Computed values

| compound | system | functional | remark | mean Born effective charge of W along a [e] | mean Born effective charge of W along b [e] | mean Born effective charge of W along c [e] | mean Born effective charge of O along a [e] | mean Born effective charge of O along b [e] | mean Born effective charge of O along c [e] |
|---|---|---|---|---|---|---|---|---|---|
| rutile TiO2 with 2 Ga for Ti and 1 W for Ti in 16 formula units | lowest arrangement found, stress-free, space group Fmm2, the ideal rutile cell's axes a ≤ b | PBEsol on r2SCAN+rVV10 geometries | not checked against measurements | 8.47 | 8.47 | 8.84 | -2.94 | -2.94 | -3.54 |